First-principles data

Q: What does r²SCAN-D4//ωB97X-D3(BJ) give for the gas-phase dissociation MoCl4(OMe) → MoCl4 + OCH3 (remark: not checked against measurements)?
A: The bond dissociation energy at 0 K is 2.27 eV.

Task: estimate the B2GP-PLYP-D3(BJ)//ωB97X-D3(BJ) result for the gas-phase dissociation BCl(OMe) → BCl + OCH3 (remark: not checked against measurements).
Answer: bond dissociation energy at 0 K 4.25 eV

Q: What does ωB97M-V//ωB97X-D3(BJ) give for the unimolecular decomposition of AsCl3(g) to AsCl2(g) and Cl(g) (remark: not checked against measurements)?
A: The bond dissociation energy at 0 K is 3.15 eV.

Task: estimate the PBE0-D3(BJ)//ωB97X-D3(BJ) result for the unimolecular decomposition of ZrCl3(NSi2H6)(g) to ZrCl2(NSi2H6)(g) and Cl(g) (remark: not checked against measurements).
Answer: bond dissociation energy at 0 K 4.95 eV

Q: What does PBE0-D3(BJ)//ωB97X-D3(BJ) give for the removal of SiH3 from gaseous Al(SiH3)2 to leave Al(SiH3) (remark: not checked against measurements)?
A: The bond dissociation energy at 0 K is 1.82 eV.

Task: estimate the PBE0-D3(BJ)//ωB97X-D3(BJ) result for the gas-phase dissociation PH2Et → PH2 + C2H5 (remark: not checked against measurements).
Answer: bond dissociation energy at 0 K 2.85 eV

Task: estimate the ωB97M-V//ωB97X-D3(BJ) result for the gas-phase dissociation 4-CF3C6H4NH2 → C7H6F2N (SMILES Nc1ccc([C](F)F)cc1) + F (parent molecule: 4-(trifluoromethyl)aniline) (remark: not checked against measurements).
Answer: bond dissociation energy at 0 K 5.15 eV

Task: estimate the PBE0-D3(BJ)//ωB97X-D3(BJ) result for the gas-phase dissociation RuO2Cl2 → RuO2Cl + Cl (remark: not checked against measurements).
Answer: bond dissociation energy at 0 K 2.36 eV

Task: estimate the B2GP-PLYP-D3(BJ)//ωB97X-D3(BJ) result for the gas-phase dissociation InCl3(py) → InCl2(py) + Cl (py: pyridine) (remark: not checked against measurements).
Answer: bond dissociation energy at 0 K 4.00 eV

Task: estimate the ωB97M-V//ωB97X-D3(BJ) result for the gas-phase dissociation AlMe(SH) → Al(SH) + CH3 (remark: not checked against measurements).
Answer: bond dissociation energy at 0 K 1.58 eV

Q: What does B2GP-PLYP-D3(BJ)//ωB97X-D3(BJ) give for the gas-phase dissociation Ta(O)Me3 → Ta(O)Me2 + CH3 (remark: not checked against measurements)?
A: The bond dissociation energy at 0 K is 3.49 eV.

Q: What does B2GP-PLYP-D3(BJ)//ωB97X-D3(BJ) give for the unimolecular decomposition of GaF3(g) to GaF2(g) and F(g) (remark: not checked against measurements)?
A: The bond dissociation energy at 0 K is 5.14 eV.

Q: What does r²SCAN-D4//ωB97X-D3(BJ) give for the gas-phase dissociation InF3(NCMe) → InF3 + MeCN (NCMe: acetonitrile) (remark: not checked against measurements)?
A: The bond dissociation energy at 0 K is 1.14 eV.

Task: estimate the CCSD(T)//ωB97X-D3(BJ) result for the unimolecular decomposition of CHBrI(g) to CBrI(g) and H(g) (remark: not checked against measurements).
Answer: bond dissociation energy at 0 K 3.74 eV

Q: What does PBE0-D3(BJ)//ωB97X-D3(BJ) give for the gas-phase dissociation ScI2(OH) → ScI2 + OH (remark: not checked against measurements)?
A: The bond dissociation energy at 0 K is 5.32 eV.

Q: What does B2GP-PLYP-D3(BJ)//ωB97X-D3(BJ) give for the removal of OH from gaseous Si(OH)4 to leave Si(OH)3 (remark: not checked against measurements)?
A: The bond dissociation energy at 0 K is 5.82 eV.

Task: estimate the B2GP-PLYP-D3(BJ)//ωB97X-D3(BJ) result for the unimolecular decomposition of POF3(g) to PF3(g) and O(g) (remark: not checked against measurements).
Answer: bond dissociation energy at 0 K 5.50 eV

Q: What does PBE0-D3(BJ)//ωB97X-D3(BJ) give for the unimolecular decomposition of FSO3H(g) to SO2(OH)(g) and F(g) (parent molecule: fluorosulfonic acid) (remark: not checked against measurements)?
A: The bond dissociation energy at 0 K is 4.41 eV.

Task: estimate the PBE0-D3(BJ)//ωB97X-D3(BJ) result for the gas-phase dissociation Ga(NCO)2 → Ga(NCO) + NCO (remark: not checked against measurements).
Answer: bond dissociation energy at 0 K 2.11 eV

Task: estimate the ωB97M-V//ωB97X-D3(BJ) result for the unimolecular decomposition of V(O)H2(g) to V(O)H(g) and H(g) (remark: not checked against measurements).
Answer: bond dissociation energy at 0 K 2.36 eV

Q: What does CCSD(T)//ωB97X-D3(BJ) give for the removal of CH2 from gaseous CH2SiH3 to leave SiH3 (parent molecule: silylmethyl radical) (remark: not checked against measurements)?
A: The bond dissociation energy at 0 K is 4.13 eV.

Task: estimate the r²SCAN-D4//ωB97X-D3(BJ) result for the gas-phase dissociation Mo(PF3)5 → Mo(PF3)4 + PF3 (remark: not checked against measurements).
Answer: bond dissociation energy at 0 K 1.71 eV

Q: What does ωB97M-V//ωB97X-D3(BJ) give for the gas-phase dissociation GeCl(OEt) → Ge(OEt) + Cl (remark: not checked against measurements)?
A: The bond dissociation energy at 0 K is 4.32 eV.

Q: What does r²SCAN-D4//ωB97X-D3(BJ) give for the gas-phase dissociation HfMeF3 → HfF3 + CH3 (remark: not checked against measurements)?
A: The bond dissociation energy at 0 K is 3.24 eV.